DFT results

Calculations on YMg2Zn9 (space group R-3m) with r2SCAN (remark: metallic, and in good metals electrons carry most of the heat) yield a B/G of 1.83, a v_l of 4.82 km s⁻¹, a speed of sound (transverse waves) of 2.71 km s⁻¹, a Debye sound velocity v_D of 3.01 km s⁻¹, a characteristic Debye temperature Θ of 354 K and a glass limit of κ_lat of 0.89 W/mK.
Calculations on CaMgNiH4 (space group P213) with r2SCAN yield a B/G of 1.56, a v_l of 5.80 km s⁻¹, a speed of sound (transverse waves) of 3.41 km s⁻¹, a Debye sound velocity v_D of 3.77 km s⁻¹, a characteristic Debye temperature Θ of 510 K and a glass limit of κ_lat of 1.4 W/mK.
Calculations on Pd2TiIn (space group Fm-3m) with r2SCAN (remark: metallic, and in good metals electrons carry most of the heat) yield a B/G of 5.27, a v_l of 4.57 km s⁻¹, a speed of sound (transverse waves) of 1.78 km s⁻¹, a Debye sound velocity v_D of 2.01 km s⁻¹, a characteristic Debye temperature Θ of 236 K and a glass limit of κ_lat of 0.70 W/mK.
With r2SCAN+rVV10, we obtain for CsRbTiS3 (space group C2/m) a B/G of 2.28, a v_l of 3.17 km s⁻¹, a speed of sound (transverse waves) of 1.67 km s⁻¹, a Debye sound velocity v_D of 1.87 km s⁻¹, a characteristic Debye temperature Θ of 174 K and a glass limit of κ_lat of 0.36 W/mK.